Computed values

rev-vdW-DF2//r²SCAN+rVV10 predicts that the etch step (*O)3SiF + HF(g) + HF(g) → (*O)2SiF2 + *OH + HF(g) (HF breaking the Si-O back bond, with a second HF as the proton's relay) on amorphous SiO2 with 4.1 F per nm² (at the Si that starts bonded to F at 1.56, O at 1.61, O at 1.62 and O at 1.64 Å, whose 1.64 Å bond breaks, 1.45 nm² cell) (remark: r2SCAN+rVV10 missed its lab check on barriers; one patch of a glass that a learned potential made; one site of one small amorphous model; the surface is metastable, as it has a lower form) has an energy barrier from the adsorbed reactants to the transition state of 0.87 eV, an E(TS) − E(separated reactants) of 0.17 eV, a reverse activation energy relative to the adsorbed products of 1.67 eV and an effective activation energy E_a,eff (largest rise from any state to any subsequent state, desorption included) of 0.87 eV.

r2SCAN gives Ge at the coincidence interface of Ru(0001) with Ti-terminated TiN(111) (substituting for Ru 1.2 Å from the interface plane, one solute atom per 1.01 nm², matched at 16:13 surface cells, rotated by 13.9°, TiN strained by 0.3% and 0.3%) (remark: not checked against measurements; an idealized interface, with no sites tried inside the TiN) a segregation energy relative to a substitutional site in bulk Ru (negative = favorable segregation) of -0.68 eV.

PBEsol predicts that the band of the Mo-O stretch of O bonded to Mo (one mode per cell) at the reacting site after the step MoO2Cl2 → MoO2Cl* + Cl* on adsorbate-free (001) face of monoclinic-phase WO3 (1.1 nm² surface cell) (remark: not checked against measurements; the product may have lower forms; rough, from few k-points) has an in-plane IR intensity per cell (x + y) of 120 km/mol.

RPBE on r²SCAN geometries predicts that La migration by the vacancy mechanism in Ti5Si3 (P63/mcm) (on Ti's site, paired with a vacancy of Ti) (remark: not checked against measurements; an upper bound; activation energies built on it missed their lab check) has an activation energy for migration in the [001] direction of 2.72 eV, an upper bound on the barrier to 3D long-range migration, E_m of 4.25 eV and a highest transition-state energy among the impurity hops, referenced to the ground-state impurity–vacancy complex of 0.65 eV.

LAK on r²SCAN geometries gives an O atom (bonded to 2 In, 1 Ga and 1 Zn; 2.94 Å from the defect) at interstitial H (charge +1; as a hydroxyl; nearest metals Ga at 2.3 Å, Ga at 2.6 Å, In at 2.6 Å, In at 3.0 Å and Ga at 3.0 Å) in amorphous mixed oxide of indium, gallium and zinc in the atomic proportions 2:3:1 (remark: such values missed their lab check; a learned potential made the glass) a C_Q(¹⁷O) of -2.18 MHz.

rev-vdW-DF2 predicts that the conversion of adsorbed CH3CH2I to adsorbed CH2CH2I plus adsorbed hydrogen on Ru(0001) covered beforehand by 2.9 TMM per nm² (1.02 nm² cell, tmm: trimethylenemethane) (remark: this method missed its lab check on clean surfaces' barriers; it binds differently on the clean surface; the clean surface's value is doubtful; further bonds break past the saddle) has a TS energy shift, covered minus clean surface, gas-referenced of 1.84 eV.

r²SCAN with a full core hole gives an O atom (neighbours Ga at 1.87 Å (which has 4 O), Ga at 1.90 Å (5 O), Zn at 2.00 Å (4 O)) in amorphous In-Ga-Zn oxide (In:Ga:Zn = 1:4:1) (defect-free, quenched sample 4, 1 eV broadening, energy scale calibrated to ZnO's measured peak) (remark: not checked against measurements; a learned potential made the glass) a cross section at the 1st of 3 maxima in the O K-edge NEXAFS spectrum of 1.15 Mb, a σ_abs at O K-edge peak 2 of 3 of 1.03 Mb and a σ_peak (O K-edge XAS, peak 3 of 3) of 0.38 Mb.

PBEsol ΔSCF on r²SCAN geometries predicts that a Hf atom (bonded to 6 O at 2.03 to 2.17 Å; 2.0 Å from the defect's centre; 2.8 Å into the monoclinic HfO2(010) from the electrode's outer plane) at an O vacancy (1.8 Å into the monoclinic HfO2(010) from the electrode's outer plane) in a stack of m-HfO2(010) between two W(110) contacts (5.6 extra O/nm²) (remark: atoms' shifts narrowly missed their lab check; one small model of the interface; without the defect, a final state screened by an electron from the metal, up to 1 eV under the poorly screened one; a final state screened by an electron from the metal, up to 1 eV under the poorly screened one; the frozen core made Hf's shifts 21% too large in test molecules) has a change in the same atom's Hf 4f binding energy on introducing the defect of -0.70 eV, an initial-state term of ΔE_B(Hf 4f) relative to the same atom in the defect-free model of -0.33 eV and a core-hole screening contribution to the Hf 4f shift with respect to the same atom in the absence of the defect of -0.37 eV.

HSE06 on r²SCAN geometries gives an O atom (bonded to 3 Ga; 2.59 Å from the defect) at interstitial H (charge -1; as H on metal; nearest metals Zn at 1.7 Å, Ga at 1.7 Å, Zn at 2.5 Å, Ga at 2.9 Å and Ga at 3.1 Å) in gallium zinc oxide (amorphous, 5 Ga per 1 Zn) (remark: such values missed their lab check; a learned potential made the glass; usually not the lowest form at this charge) a C_Q(¹⁷O) of 4.77 MHz.

HSE06 on r²SCAN geometries gives an H atom (neighbours In at 1.78 Å (which has 4 O), In at 1.93 Å (4 O); nearest O at 2.32 and 2.37 Å; H at 2.16 Å) at an O vacancy holding two H (charge 0; as two H on metals; the missing O was bonded to 3 In; nearest metals In at 2.1 Å, In at 2.2 Å, In at 2.2 Å, In at 3.0 Å and In at 3.4 Å) in amorphous mixed oxide of indium, gallium and zinc in the atomic proportions 4:1:1 (remark: such values missed their lab check, which had only other elements; a learned potential made the glass) a ²H quadrupole coupling constant C_Q of 0.079 MHz and a η (EFG) of 0.12.

r²SCAN+rVV10 predicts that an O atom (in F4HMoO; bonded to H and Mo, and to Ga of the surface) of the adsorbed product of the step O-MoF5* + H2O → O-MoF4(OH)* + HF (earlier: MoF6 binds at O-H and loses F as HF) on a-InGaZnO4 with OH coverage of 6.9 nm⁻² (surface concentration Γ = 0.86 nm⁻²) (remark: one small patch, and a learned potential made the glass; the surface is metastable, as it has a lower form; the product may have lower forms) has an O–H bond length of 0.96 Å, an O–Mo bond length of 2.11 Å, a distance from adsorbate O to the bonded surface Ga atom of 1.92 Å and a height relative to the topmost heavy atom of the surface before adsorption of 0.5 Å.

r2SCAN gives an O atom (bonded to 2 Ga and 2 Zn; 3.75 Å from the defect) at interstitial H (charge -1; as a hydroxyl; nearest metals Zn at 2.4 Å, Zn at 2.5 Å, Ga at 2.6 Å, Zn at 2.7 Å and Ga at 3.2 Å) in gallium zinc oxide (amorphous, 1 Ga per 2 Zn) (remark: not checked against measurements; a learned potential made the glass; the structure isn't a minimum in HSE06; metals trap two of the electrons, and in HSE06 such forms are almost never as stable as charge +1; includes a lasting rearrangement of the glass; without the cell's charged background, about 0.2 eV higher per unit of positive charge; with the core hole its sign may differ) an initial-state oxygen 1s core-electron binding energy minus its mean value in the film without defects of 0.43 eV and a defect-induced initial-state shift in the O 1s binding energy of the same atom of 0.31 eV.

r²SCAN on HSE06 geometries gives the chlorine-magnesium pair (Cl_O–Mg_Zr) in m-O2Zr (charge -2, spin 1/2, on the O site with 3 Zr at a mean 2.09 Å, about C1 symmetry, nucleus: Zr with 7 O at 2.05 to 2.29 Å, 3.29 Å from the atom with the most spin) (remark: hardly checked against measurements for such a metal; the orbital term is left out, and may be large; the isotropic part lacks core polarization; in a test radical the isotropic part was over 25% off the all-electron value) a Zr-91 spin-dipolar hyperfine constant A_dip (A∥ = A_iso + 2A_dip) of -1.07 MHz.

binary-encounter-Bethe (BEB) theory on Hartree-Fock orbitals with an ωB97M-V threshold gives gaseous SbMe2(OSiMe3) (name: dimethyl(trimethylsiloxo)antimony) (remark: not checked against measurements) a peak position of the electron-impact ionization cross section of 72 eV.

r2SCAN gives the O atom (of those within 4 Å) whose 1s level changes most at interstitial H (charge -1) in amorphous mixed oxide of indium, gallium and zinc in the atomic proportions 1:3:2 (remark: such values missed their lab check; a learned potential made the glass; some sites aren't minima in HSE06; some sites include a lasting rearrangement of the glass; most sites probably have a lower form) a mean absolute value of C_Q(O-17) over the 3 sites bonded to 1 In, 2 Ga plus 1 Zn of 2.22 MHz, a mean absolute value of C_Q(O-17) over the 6 sites bonded to 1 In, 1 Ga plus 1 Zn of 4.26 MHz and a mean absolute value of C_Q(O-17) over the 4 sites bonded to 1 In, 1 Ga plus 2 Zn of 2.83 MHz.

PBEsol ΔSCF on r²SCAN+rVV10 geometries predicts that a C atom (in C9H17N2Zr; bonded to 3 H and N; one of 4 alike) of the adsorbed product of the step O-H* + ZrCp(NMe2)3 → O-Zr(C5H5)(NMe2)2* + HNMe2 on hydroxylated wurtzite ZnO(0001) (5.6 bridging OH/nm²) (surface concentration Γ = 0.92 nm⁻²) (remark: not checked against measurements; the slab has an unscreened polarization field; the product may have lower forms) has a C 1s binding energy shift with respect to C bound to 3 H and one N in gas-phase CpZr(NMe2)3 of -2.60 eV.